Calculated properties

Task: estimate the rev-vdW-DF2 result for rhombohedral Ge2Sc2STe4 (R3m, No. 160).
Answer: volume 27.4 Å³/atom

Task: estimate the PET-OMat-S (machine-learned potential) result for Sc4YN5 (I4/mmm).
Answer: volume 12.2 Å³/atom

Q: What does EAM (force field) give for tetragonal Fe7Co4Ni3 (P4/mmm, No. 123) (ε_[001] = -1.5%, uniaxial)?
A: The volume is 11.4 Å³/atom.

Q: What does PBE+D3(BJ) give for trigonal In4Ga4SSe7 (P3m1, No. 156) (ε_biax = +1.5% in the (0001) plane)?
A: The volume is 27.0 Å³/atom.